crystal  case  method  remark  band position (harmonic approximation) [cm⁻¹]
α-cristobalite SiO2(101) with 4.9 single silanols per nm²  band of the bend of OH bonded to Si (mixed with the Si-O stretch of OH bonded to Si; motion of the slab's own bonds; one mode per cell) at the reacting site before the step O-H* + InMe3 → O-InMe2* + CH4, 1.6 nm² cell  rev-vdW-DF2  such values missed their lab check in r2SCAN+rVV10  976